Simulation summary

Pd6Cu2AuZn3 intermetallic (space group Cmmm)
functional: MACE-MPA-0 (machine-learned potential)
Voigt–Reuss–Hill shear modulus: 41.95 GPa
VRH Young's modulus: 114.5 GPa
highest zone-center phonon frequency of the computed cell: 197.4 cm-1
mixing enthalpy with respect to P4/mmm Pd2AuZn and P4/mmm Pd2CuZn: 16.29 meV atom⁻¹
Voigt-Reuss-Hill Poisson ratio ν_VRH: 0.364
longitudinal sound speed in the polycrystalline material: 4.240 km/s

epsilon-tantalum nitride (space group P-62m)
functional: r2SCAN
remark: without LO-TO splitting
top zone-centre optical mode: 696 cm-1

Ta2W2CN3 (space group P3m1)
functional: PBEsol
DOS within ~0.2 eV of EF: 0.255 states/eV per atom
Voigt–Reuss–Hill shear modulus: 230.6 GPa
VRH Young's modulus: 575.2 GPa
elastic stiffness constant C11: 679.8 GPa
elastic stiffness constant C12: 203.4 GPa
elastic stiffness constant C13: 210.5 GPa

HfCdNAs (space group R-3m)
functional: PBEsol
V/N: 17.7 Å³ per atom

AgAuAl2O4 (silver gold aluminum oxide) (space group P-6m2), +1% [0001] uniaxial strain
functional: r2SCAN+D3(BJ)
V/N: 11.0 Å³ per atom

Ti4CuGaN2 (titanium copper gallium nitride) (space group P-6m2)
functional: r2SCAN
phonon-limited in-plane resistivity ρab at room temperature: 42.77 micro-ohm cm
c-axis electron-phonon resistivity at room temperature: 86.39 micro-ohm cm
dimensionless electron–phonon coupling λel-ph: 0.608
mean free path of electrons at room temperature: 3.691 nm

SrCaZn2Te2O10 (space group C2)
functional: HSE06
formation energy per atom: -1.76 eV per atom

AgAlSiO4 (space group I-4)
functional: SCAN
effective mass of electrons: 0.46 m_e